Computed values

When orthorhombic RuNbO4 [Cmmm] (1:1 superlattice) is calculated with MACE-MPA-0 (machine-learned potential), the shear modulus (Hill average) is 58.84 GPa, the Young's modulus (Hill average) is 161.0 GPa, the highest zone-centre vibration of the computed cell is 608.4 cm⁻¹, the Poisson's ratio (Hill average) is 0.368, the longitudinal speed of sound in a polycrystal is 6.781 km/s and the transverse speed of sound in a polycrystal is 3.101 km/s.